Computed values

crystal, method, remark, result
P63/mmc C(0001) deposited on Pnma Ca3AsN(110), r2SCAN+rVV10 with HSE06 band edges, this method failed a lab check: a barrier's change between two metals on one substrate, electron barrier 1.57 eV; hole barrier 0.06 eV
Cr(110) on CaF2(110) (fluorite structure), r2SCAN+rVV10 with HSE06 band edges, -, electron barrier 3.26 eV
amorphous Al0.8Mg0.2O1.4 on 4H-SiC, r2SCAN with hybrid band edges, a learned potential made the glass; this method failed a lab check: barrier for electrons, electron barrier 0.954 eV
LaRh2/CdSe(0001), r2SCAN with HSE06 band edges, this method failed its lab check, electron barrier -0.37 eV; hole barrier 1.79 eV
VCoSi on 3C-SiC(001), r2SCAN with HSE06 band edges, this method failed its lab check, electron barrier 0.44 eV; hole barrier 1.78 eV
rock salt-type LiF(001) with a Cr(110) overlayer, r2SCAN+rVV10 with HSE06 band edges, -, electron barrier 5.87 eV
C2/m CuAl(001) on Fm-3m CrN(100), r2SCAN+rVV10 with HSE06 band edges, this method failed a lab check: a barrier's change between two metals on one substrate, electron barrier 0.39 eV; hole barrier 1.23 eV
Fm-3m NdSe(100) deposited on P-3m1 CaCd2P2(10-11), r2SCAN+rVV10 with HSE06 band edges, this method failed a lab check: a barrier's change between two metals on one substrate; 4f levels left out, electron barrier 0.17 eV; hole barrier 1.45 eV